{"formula": "Ru5Pt", "sg": "P-6m2", "case": "neutral Ru vacancy (site 3 of 3), under +1.5% of biaxial strain in the (0001) plane, 24-atom cell, Ru-rich", "xc": "GGA-PBEsol", "remark": "doubtful: it includes the strain energy of another functional's geometry", "E_f [eV]": 3.76}